At the GGA-PBEsol level, a (110)-oriented Ag2BiSbSe4 surface in Imma, orthorhombic (8.6-Å-thick slab) shows a specific surface energy of 0.30 J/m2.